{"compound": "Si(111) surface with its remaining dangling bonds terminated by H", "system": "reaction Ge2H6(g) → GeH3* + GeH3* (dissociative adsorption) at two neighbouring top atoms (bare Si and bare Si), lateral cell area of 1.15 nm²", "method": "HSE06-D3(BJ)//r²SCAN+rVV10", "remark": "not checked against measurements", "adsorption energy before reaction (negative if bound) [eV]": -0.54, "reaction energy relative to the separated reactants [eV]": -3.05}
{"compound": "α-cristobalite SiO2(101) with 4.9 single silanols per nm²", "system": "etch step (*O)2(*S)SiF + H2O(g) → (*O)(*S)SiF(OH) + *OH (H2O breaking the Si-O back bond; S in place of one of the site's O neighbours), 1.63 nm² cell", "method": "r²SCAN+rVV10", "remark": "not checked against measurements", "adsorption energy before reaction (negative if bound) [eV]": -0.65, "reaction energy from the separated reactants to the product [eV]": 0.31, "best-site reaction energy, ΔE_r, with the separated reactants as the zero of energy [eV]": -0.18}